[DFT (r2SCAN)] CrTa3S6 (P6_322, hexagonal): ρλ product along the least favorable axis = 115 ×10⁻¹⁶ Ω m², spin polarisation of the current = 48 %